DFT results

CsPdPtSe₃ (space group C2/m), gap: own, wavelength: 589, thickness: 500 / r2SCAN+rVV10 with independent particles and r2SCAN+rVV10's gap, where absorption reaches 1 per μm / absorption onset (α = 1 μm⁻¹) 0.83 eV
LiGe₂N₃ (space group Cmc2₁), gap: HSE06, wavelength: 589, thickness: 500 / r2SCAN with independent particles and HSE06's gap, where absorption reaches 1 per μm (remark: 0.70 eV above the gap) / absorption onset (α = 1 μm⁻¹) 2.77 eV